When 6-layer AbACaCAbABcBAbABcB WSe2 (stacking listed bottom to top, anions in uppercase) is calculated with r2SCAN+rVV10, the lattice constant (fixed at the monolayer value) is 3.303 Å, the electrostatic potential difference (vacuum above minus vacuum below) is -48.9 mV and the out-of-plane dipole moment per unit area P_2D (positive upward) is -0.433 pC/m.
We ran r2SCAN+rVV10 on a pair of identically oriented GaS monolayers undergoing interlayer slip from AbbA BccB to AbbA CaaC stacking (anion sites in capitals, lowest plane first, at a biaxial strain of -4%) (remark: not checked against measurements) and found that its strained lattice constant a (fixed at the isolated layer's value at this strain) is 3.433 Å, its change in the electrostatic potential rise from the vacuum below to the vacuum above is 24.6 mV, its switchable 2D polarization (half the absolute change in out-of-plane dipole moment per unit area) is 0.109 pC/m, its layer-layer binding energy is 16.09 meV/Å^2, its energy barrier for interlayer sliding is 10.57 meV per unit cell and its sliding energy barrier per unit area is 1.035 meV/Å^2.
When an antiparallel bilayer of GaSe-type InS on SnSe2 sliding from AbC AccA to AbC BaaB stacking (sites lettered from the bottom, anions in capitals, strained to a common lattice) is calculated with optB86b-vdW (remark: not checked against measurements), the lattice parameter a is 3.849 Å, the change in the electrostatic potential rise from the vacuum below to the vacuum above is -49.2 mV and the switchable 2D polarization (half the absolute change in out-of-plane dipole moment per unit area) is 0.218 pC/m.
When 1L Al2Se2Te (α-In2Se3 prototype, bottom→top Se-Al-Se-Al-Te) (relaxed from a polar start, tetrahedral metal below and octahedral metal above) is calculated with r2SCAN (remark: not checked against measurements), the lattice parameter a is 3.890 Å, the thickness from atomic positions (z_max − z_min) is 6.33 Å, the middle-anion height above the mean metal plane is 0.382 Å, the out-of-plane dipole moment per unit area P_2D (positive upward) is -13.76 pC/m and the electrostatic potential step ΔV (upper minus lower vacuum) is -1.554 V.
When a bilayer of MoSiGeN4 (N-Si-N-Mo-N-Ge-N from the bottom) on MoSiGeN4 (N-Ge-N-Mo-N-Si-N from the bottom) sliding from AbBcBbA BaAcAaB to AbBcBbA CbBaBbC stacking (stacking listed bottom to top, anions in uppercase) is calculated with optB86b-vdW (remark: not checked against measurements), the lattice constant (fixed at the monolayer value) is 2.953 Å and the peak interlayer shear stress (out of AbBcBbA BaAcAaB stacking) is 1301 MPa.
When 2L-GeI2 (antiparallel, AbC AcB → AbC BaC sliding) (stacking listed bottom to top, anions in uppercase) is calculated with r2SCAN+rVV10, the lattice constant (fixed at the monolayer value) is 4.221 Å.
When PtSSe on HfS2 with the Se plane at the interface (Se-Pt-S upward), sliding from AbC AcB to AbC BaC stacking (stacking sequence read from the bottom up, capital letters denote anions, lattice-matched by strain) is calculated with LDA (remark: not checked against measurements), the lattice parameter a is 3.580 Å, the change in the electrostatic potential rise from the vacuum below to the vacuum above is -137.2 mV, the switchable 2D polarization (half the absolute change in out-of-plane dipole moment per unit area) is 0.607 pC/m, the energy barrier to interlayer sliding away from AbC AcB stacking is 28.28 meV per unit cell, the sliding barrier per unit area out of AbC AcB stacking is 2.547 meV/Å^2 and the energy barrier to interlayer sliding away from AbC BaC stacking is 3.29 meV per unit cell.
We ran LDA on a bilayer of α-In2Se3-type Al2Te3 (fourfold side up) on α-In2Se3-type Al2Te3 (fourfold side down) sliding from AbBcA BcAaB to AbBcA CaBbC stacking (stacking listed bottom to top, anions in uppercase) (remark: not checked against measurements) and found that its lattice constant (fixed at the monolayer value) is 4.035 Å and its peak interlayer shear stress (out of AbBcA BcAaB stacking) is 430 MPa.